Computed values

La3CAs (space group Cmcm) / r2SCAN+rVV10 / occupied As 4s band centre relative to EF -10.51 eV / As 4p orbital occupancy per atom 3.8 / occupied As 4p band centre relative to EF -2.62 eV
Zr4InC2P (space group P-6m2) / r2SCAN meta-GGA / occupied C 2p band centre relative to EF -2.96 eV / P 3p orbital occupancy per atom 3.8 / occupied P 3p band centre relative to EF -2.84 eV